Computed values

Q: What does PBEsol give for rhombohedral CdZn<sub>6</sub>Te<sub>7</sub> (space group R3m)?
A: The θ<sub>D</sub> from elastic constants is 212.4 K.

Task: estimate the PBEsol result for marcasite-type FeSe<sub>2</sub> (space group Pnnm) (at 8 GPa).
Answer: θ<sub>D</sub> from elastic constants 511.3 K
In the lab, FeSe2 (Pnnm) at ambient pressure shows a Debye temperature of 366 K (calorimetric).

Q: What does PBEsol give for rhombohedral Ba<sub>2</sub>CuAl (space group R3m)?
A: The θ<sub>D</sub> from elastic constants is 110.1 K.

Q: What does PBEsol give for trigonal InGaAlN<sub>3</sub> (space group P3m1)?
A: The θ<sub>D</sub> from elastic constants is 546.2 K.